{"compound": "bare Ru(0001) versus methylated amorphous SiO2 (a model of SiOCH), with 2.8 Si-CH3 and 1.4 OH per nm²", "system": "initial uptake of (2,4-dimethylpentadienyl)(ethylcyclopentadienyl)ruthenium after the inhibitor 3-hexyne (100 Pa; a full layer wherever it stays), precursor at 10 Pa", "method": "transition-state theory on rev-vdW-DF2//r2SCAN+rVV10 (no better than guessing on published processes)", "remark": "this method missed its lab check on sticking probabilities; first steps on ideal surfaces, not a film's selectivity; one patch of a glass that a learned potential made; the limits are for a further step that takes 1 s or no time; the slab may have a lower form; this approach missed its lab check on selectivity; uptake on Ru(0001) is rough; uptake on SiOCH may be too low", "lower bound on the base-10 logarithm of the uptake rate on Ru(0001) relative to SiOCH at 150 °C": -13.0, "log10(uptake rate on Ru(0001) / uptake rate on SiOCH) at 150 °C, upper limit": -11.5}